Calculated properties

YSc2Cu (space group Cmcm)
functional: HSE06 hybrid DFT
remark: doubtful: it includes the strain energy of another functional's geometry
formation enthalpy: -0.14 eV atom⁻¹

La2Rh2Pd (space group #127), (101) face, 6.9 Å film
functional: r2SCAN meta-GGA
E_surf: 1.00 J m-2

WPt5Zn4 (space group #123)
functional: HSE03
electronic DOS in a window of about ±0.2 eV centered on the Fermi energy: 0.265 states/eV per atom

Ni3In (space group #194), Mg substituting for Ni, 1 in 18
functional: r2SCAN meta-GGA
electron spin polarization in an energy window around E_F: -24.10 %
total spin magnetic moment of the cell: 2.35 μ_B
maximum site-projected spin moment: 0.236 μ_B

SnAu2InBi (space group P3m1)
functional: HSE06 hybrid DFT
electronic DOS in a window of about ±0.4 eV centered on the Fermi energy: 0.341 states/eV per atom

BaZnP2O7 (space group #2), Sb substituting for Zn, 1 in 4
functional: WC
total spin magnetic moment of the cell: 1 μ_B
maximum site-projected spin moment: 0.659 μ_B

Ag2CO3 (space group #174), In substituting for C (site 3 of 3), 1 in 6
functional: r2SCAN+D3(BJ)
calculated widest band gap in the vicinity of the Fermi level: 0.429 eV
calculated highest occupied to lowest unoccupied eigenvalue gap: 0.000 eV
observed: undoped Ag2CO3 (monoclinic, P21/m): band gap = 2.5 eV

RhPt8 (space group #139)
functional: r2SCAN meta-GGA
electronic DOS in a window of about ±0.4 eV centered on the Fermi energy: 1.538 states/eV per atom